Computed values

| crystal | system | theory | remark | transition level above the valence band top at a hydrostatic volume change of -1.5% (+2/+1) [eV] | transition level above the valence band top at a hydrostatic volume change of +1.5% (+2/+1) [eV] | transition level above the valence band top at -2% biaxial strain in the (001) plane in the most favourable orientation (+2/+1) [eV] | transition level above the valence band top at +2% biaxial strain in the (001) plane in the most favourable orientation (+2/+1) [eV] | transition level above the valence band top at -1% strain under uniaxial stress along [110] in the most favourable orientation (+2/+1) [eV] | transition level above the valence band top at +1% strain under uniaxial stress along [110] in the most favourable orientation (+2/+1) [eV] |
|---|---|---|---|---|---|---|---|---|---|
| Si | Hf_i, ground-state configuration in each charge state | HSE06 hybrid DFT | the spin is unsure | 0.319 | 0.362 | 0.240 | 0.234 | 0.264 | 0.318 |